Simulation summary

HSEsol predicts that an isolated sheet of Ca₂MnI₆ [P3̄1m] (2 layers thick) has an EA of 2.91 eV.
r2SCAN predicts that a Sn atom occupying an I lattice site (site 2 of 2) in a sheet of LiInI₄O₁₂ (1/8 substitution) (remark: doubtful) has an EA of 5.96 eV.